When a Ru substitutional on Ag in Ag1 C1 N1 O1 in P21/m (1 in 8) is calculated with r2SCAN+rVV10 (remark: doubtful), the highest spin magnetic moment among all atomic sites is 2.120 Bohr magnetons.